Simulation summary

r2SCAN gives SrPd2Sb2 [I4/mmm, #139] (on the lattice of SrPd2As2) a density of electronic states g(E) within roughly 0.2 eV on either side of the Fermi level of 0.308 states/eV per atom. PBEsol predicts that Sn2NCl [P-4m2, #115] has a crystal density of 5.660 g/cc, a mean NN distance of 2.365 angstrom, a lattice parameter a of 3.334 angstrom, a unit-cell parameter c of 7.573 angstrom and an avg. NN distance at the Sn site (2 neighbors) of 2.186 angstrom. GFN1-xTB (tight binding) gives CoNi7Si4 [P-3m1, #164] (at 20 GPa) an average volume per atom of 10.3 Å^3/atom. PBE gives Ti2NF2Cl [Pmmm, #47] (-2% uniaxial strain along [010]) a density of electronic states g(E) within roughly 0.2 eV on either side of the Fermi level of 0.441 states/eV per atom. PBEsol gives LiMoN2 [R-3m, #166] an average volume per atom of 9.5 Å^3/atom. PBE0@PBE predicts that CdZn3S2Te2 [Cmm2] (+0.5% uniaxial strain along [001]) has a calculated E_gap of 2.20 eV. PBE+D3(BJ) gives TiMo3S8 [P-6m2] a crystal density of 4.691 g/cc, a mean NN distance of 2.403 angstrom, a lattice parameter a of 3.182 angstrom, a unit-cell parameter c of 23.91 angstrom and an avg. NN distance at the Ti site (6 neighbors) of 2.396 angstrom. r2SCAN predicts that Mg2MoAs2F [P-6m2, #187] (remark: doubtful: it includes the strain energy of another functional's geometry) has an enthalpy of formation of -0.98 eV atom⁻¹. PBE gives IrNi5Cu2Al8 [Cmmm, #65] (+2% biaxial strain in the (001) plane) a density of electronic states g(E) within roughly 0.4 eV on either side of the Fermi level of 0.371 states/eV per atom. SevenNet-l3i5 (machine-learned potential) predicts that RuCo3NiSi10 [Imm2, #44] (remark: doubtful: it relaxed to a cell whose proportions differ from the given one's by over 8%) has a lowest ω_opt(Γ) (< 0 if imaginary) of 74.87 1/cm. LAK predicts that VTa2Si6 [Fmmm] has an enthalpy of formation of -0.26 eV atom⁻¹. HSEsol predicts that an atomically thin sheet of ordered Mo0.75W0.25Se2 has an electron affinity of 5.39 eV. r2SCAN predicts that Pb2ZrSnO6 [R3m, #160] has a calculated minimum direct band gap of 3.506 eV. PBE gives GeZrO4 [P-4m2, #115] a conduction-band effective mass of 0.26 mₑ. r2SCAN gives WTeMo2O12 [P4, #75] (-0.75% biaxial strain in the (100) plane) a strain energy of 1.486 meV per atom and an average of the two in-plane principal stresses (tension taken as positive) of -2.440 GPa. PET-MAD-S 1.6 (machine-learned potential) predicts that ordered Sn0.5Ge0.5Se0.25Te0.75 [Cm, #8] (-2% uniaxial strain along [001]) has an average volume per atom of 29.2 Å^3/atom.